[rev-vdW-DF2] interstitial N beneath the Si-terminated C49-TiSi2(021) surface, axes a < c < b, the most weakly bound atom of an adsorbed layer of 9.8 N atoms/nm² (8 per cell), with the others left on the surface, most stable site 2.37 to 4.73 Å deep (remark: the real surface would probably be partly covered by its own adatoms; the layer reconstructs the surface, and other reconstructions may be lower): N z-coordinate relative to the top atoms of the clean slab (positive towards vacuum) = -3.06 Å, r(N–nearest Si) = 1.79 Å, r(N–nearest Ti) = 2.07 Å, nearest-neighbor N–N distance between this atom and the rest of the layer = 3.87 Å, q_Bader(N) = -2.03 e
[rev-vdW-DF2] atomic N on the Si-terminated MnP-type RhSi(011) surface, axes b < a < c, the most weakly bound atom of an adsorbed layer of 5.1 N atoms/nm² (4 per cell), with the others left on the surface, most stable site (remark: metastable, as a structure with another adatom moved lies lower): N z-coordinate relative to the top atoms of the clean slab (positive towards vacuum) = 0.96 Å, r(N–nearest Si) = 1.74 Å, r(N–nearest Rh) = 2.19 Å, nearest-neighbor N–N distance between this atom and the rest of the layer = 2.91 Å, q_Bader(N) = -1.68 e